Simulation summary

Sc5Si3 in I4/mcm by DFT-r2SCAN → shear modulus of elasticity 51.6 GPa, modulus of elasticity 130 GPa, Poisson's coefficient ν 0.26, theoretical density 3.28 g/cc, hydrostatic bulk modulus 87.8 GPa, elastic anisotropy (universal index) 0.68; vs observed: Sc5Si3 (Mn5Si3 type, P63/mcm): density 3.3 g/cm³
Ca9Fe2N8 in C2/m by DFT-r2SCAN → shear modulus of elasticity 35.8 GPa, modulus of elasticity 88.9 GPa, Poisson's coefficient ν 0.24, theoretical density 2.98 g/cc, hydrostatic bulk modulus 49.9 GPa, elastic anisotropy (universal index) 1.3